Calculated properties

crystal, symmetry, system, method, remark, result
gaseous TiC6Cl2H14O2 in the saturated vapor over solid Ti2(OiPr)4Cl4, -, "molecular crystal, space group P21/c, 2 formula units per primitive cell", r2SCAN-D4//rev-vdW-DF2, "the same calculation in rev-vdW-DF2 missed its lab check on differences between like compounds; melting and decomposition are ignored; this method overstates metal-organics' vapor pressures, on average over tenfold; a very soft mode may overstate the entropy and pressure", mole fraction (at the temperature where the vapor pressure is 1 Torr) 1
a-SiO2 with a surface OH coverage of 4.1 per nm², -, "reaction O-H* + LaCp3 → O-La(C5H5)2* + CpH (LaCp3 = tris(cyclopentadienyl)lanthanum), 1.45 nm² of surface per supercell", optB88-vdW//r2SCAN+rVV10, r2SCAN+rVV10 missed its lab check on barriers; one patch of a glass that a learned potential made; the slab has a lower form, activation barrier (from the adsorbed state) 0.62 eV; transition-state energy (relative to the separated reactants) -1.14 eV
gas-phase dissociation dmp⁻ → (CH3)2NCH2CH2⁻ + CH2, -, parent molecule: 3-dimethylaminopropyl radical, ωB97M-V//ωB97X-D3(BJ), not checked against measurements, dissociation energy at 0 K 4.04 eV
first transition state in the aqueous cleavage of the Si-Si bond of Si(SiH3)2(OH)-SiH3 (a cluster model of silicon) by water (helped by ethylenediamine), -, "3 further explicit waters, etchant at 1 mol/L, associative path; at this point: Si-O forms and H transfer", B3LYP-D4/C-PCM, -, Si-Si distance (bond to the leaving group) 2.348 Å; magnitude of the imaginary frequency 682 cm-1; Si-O distance (forming bond) 2.665 Å; angle between the forming bond and the bond to the leaving group 74 degrees
one rhenium atom on free-standing monolayer 1H-WS2 with one tungsten vacancy, -, "adatom at its adsorption site, supercell with 80 sheet atoms", r2SCAN+rVV10, the spin state depends on the k-mesh, highest filled level relative to the vacuum (on the atom's side) -4.29 eV; lowest empty level relative to the vacuum (on the atom's side) -4.06 eV
low-density amorphous InGaZnO4 (4.75 g/cm³), -, "Zn atom (bonded to 3 O and 1 H; to 4 O without the defect; 1.88 Å from the defect) at an O vacancy holding one H (charge +1; as H on metal; the missing O was bonded to 1 Ga and 3 Zn; nearest metals Ga at 1.7 Å, Zn at 2.0 Å, Zn at 2.3 Å, Zn at 2.6 Å and Ga at 3.8 Å)", DFT (r2SCAN), such values missed their lab check; a learned potential made the glass, quadrupole coupling C_Q of ⁶⁷Zn 27.3 MHz; field-gradient asymmetry η 0.49
an extra Cd atom in amorphous SiO2, -, "charge +2, Fermi level at mid-gap, mean over cells' lowest sites", HSE06 on r2SCAN geometries, not checked against measurements; a learned potential made the glass, solution energy (against a free Cd atom) 1.74 eV
substitutional Mn on the Mo site at the (112)[1-10] symmetric tilt grain boundary of C11b MoSi2, -, 2.44 solutes per nm² of boundary, DFT (r2SCAN), the functionals differ on the solute's moment, magnetic moment of the Mn solute 1.42 μB
transition state for diffusion of O into the Ru/Si-terminated CsCl-type RuSi(110) surface, -, "O areal density 1.4 × 10¹⁴ cm⁻², lowest-energy subsurface site no deeper than 2.15 Å ↔ lowest-energy site at 2.15–4.3 Å depth", rev-vdW-DF2, -, largest displacement of a host atom 0.77 Å; strain energy of the host lattice 2.63 eV
N substituting for O in a Ti3AlC(001)/monoclinic HfO2(001)/Ti3AlC(001) stack, -, "N = 7.5×10¹³ cm⁻², m-HfO2 site coordinated to 3 Hf, 4.6 Å from the electrode's outermost plane at interface 1", hybrid DFT (HSE06), one site in one model; run without spin; not checked against measurements, formation energy at the electrode's Fermi level (against N2 molecules and O2 molecules) 2.58 eV
EtNH2 adsorbed on bare Co(0001), -, "non-dissociative adsorption, θ = 1.19 nm⁻²", r2SCAN+rVV10, -, net Bader charge on the adsorbate 0.09 e; work function change on adsorption -1.29 eV; magnitude of the adsorbate's Hirshfeld spin moment 0.04 μB
AlCp adsorbed on Al-terminated RuAl(100), -, -, optB88-vdW//rev-vdW-DF2, the same calculation in rev-vdW-DF2 missed its lab check, "formation energy (against AlCp(g)) -0.91 eV; formation energy (against Al(s), CH4(g) and H2(g)) 5.68 eV"
bare TiN(100), -, "reaction Mo(PhEt)2 → Mo(PhEt)* + PhEt* (Mo(PhEt)2 = bis(ethylbenzene)molybdenum) at a full inhibitor layer of butanal (bound by butanal → C4H7O* + ½ H2; 5.6 per nm²), less one molecule per cell,, 1.78 nm² cell", rev-vdW-DF2//r2SCAN+rVV10, "not checked against measurements; from a constrained structure, not a true saddle", "transition-state energy (relative to the separated reactants) 7.77 eV; activation barrier (from the adsorbed state) 8.54 eV; shift of the transition-state energy by the inhibitor (inhibited less uninhibited surface, each at its best site) 7.56 eV"
gas-phase ion-pair formation e⁻ + RhCp(SMe2) → RhCp⁻ + Me2S⁺ + e⁻, -, -, r2SCAN-D4//ωB97X-D3(BJ), not checked against measurements; a ground state's spin is unsure, thermochemical threshold energy at 0 K 9.15 eV
I-atom loss on electron ionization of gaseous AsI3 (products: AsI2⁺ + I + 2 e⁻), -, -, CCSD(T)//ωB97X-D3(BJ), not checked against measurements, thermochemical threshold energy at 0 K 9.79 eV
TiSi2, Fddd, "Mg migration by the interstitial mechanism, axes a < b < c", DFT (r2SCAN), -, Bader charge of Mg (at the transition state) 1.54 e; magnetic moment of Mg (at the transition state) 0.0 μB; relaxation volume (at the transition state) 25.8 Å³; shortest Mg-Si distance (at the transition state) 2.31 Å; shortest Mg-Ti distance (at the transition state) 2.50 Å
rhombohedral YOF, R-3m, Ga on Y's site, r2SCAN with HSE06 band edges, such peaks were too low in GaN, emission peak if radiative (hole capture at charge -2) 3.03 eV
Zn(C2H5)F(ads) on Rh(111), -, -, optB88-vdW//rev-vdW-DF2, "the same calculation in rev-vdW-DF2 missed its lab check; some starts fell apart, so it may be short-lived", "adsorption energy (negative if bound) -1.37 eV; formation energy (against Zn(s), CH4(g), HF(g) and H2(g)) 0.31 eV"
wurtzite zinc oxide, P63mc, "nitrogen interstitial defect, charge +2, spin 1/2, about Cs symmetry, nucleus: Zn with 3 O at 1.89 to 1.96 Å and 1 N at 1.97 Å, 1.97 Å from the atom with the most spin", DD-PBE0 on HSE06 geometries, this charge is never the stable one, quadrupole coupling eQVzz/h of ⁶⁷Zn 27.6 MHz; net spin on the atom (in its Voronoi cell) 0.001 electrons
amorphous indium gallium zinc oxide with an atomic ratio of In:Ga:Zn = 3:1:1, -, "In atom (bonded to 5 O; 3.83 Å from the defect) at interstitial H (charge -1; as H on metal; nearest metals In at 1.8 Å, In at 2.2 Å, Ga at 2.6 Å, In at 2.8 Å and In at 3.4 Å)", HSE06 on r2SCAN geometries, "such values missed their lab check, which had only other elements; a learned potential made the glass; usually not the lowest form at this charge; includes a lasting rearrangement of the glass", quadrupole coupling C_Q of ¹¹⁵In 202 MHz
gaseous CHCl3, -, name: trichloromethane, binary-encounter-Bethe (BEB) theory on Hartree-Fock orbitals with an ωB97M-V threshold, -, peak total electron-impact ionization cross section 11.1 Å²
reconstructed hydroxylated hexagonal La2O3(0001) (OH-terminated) with 7.5 OH/nm² replaced by F, -, "reaction OH(surface) + HF(g) → F(surface) + H2O(g), periodic surface cell, 1.20 nm² in area", HSE06//r2SCAN+rVV10, not checked against measurements, mean reaction energy (from zero up to this coverage) -0.84 eV; mean reaction energy (from 5.0 per nm² up to this coverage) -0.76 eV
"OH-terminated m-HfO2(-111) (terminal OH: 2.3 nm⁻², bridging OH: 2.3 nm⁻²)", -, "Al atom (bonded to 3 C, and to 2 O of the surface) of intact adsorbed AlMe3, adsorbate coverage of 0.76 per nm²", r2SCAN on r2SCAN+rVV10 geometries, -, "Bader charge of Al (ground state) 2.39 e; Bader charge of Al (with the core hole, counting its charge) 2.52 e; adsorbate's gain of Bader electrons with the core hole (which overstates the charge transfer) 0.30"
amorphous In-Ga oxide (In:Ga = 1:1), -, "Ga atom (bonded to 4 O; 3.77 Å from the defect) at an O vacancy (charge +2; the missing O was bonded to 3 In; nearest metals In at 1.9 Å, In at 2.3 Å, In at 2.4 Å, In at 3.1 Å and Ga at 3.2 Å)", LAK on r2SCAN geometries, "such values missed their lab check; a learned potential made the glass; the sign means little, as η is near 1", quadrupole coupling C_Q of ⁷¹Ga 8.8 MHz